{"compound": "vacancy of Cl in free-standing monolayer ZrNCl (β)", "method": "HSE06", "remark": "such sites, shapes and spins missed their lab check", "net spin moment (charge +1) [μB]": 0.0}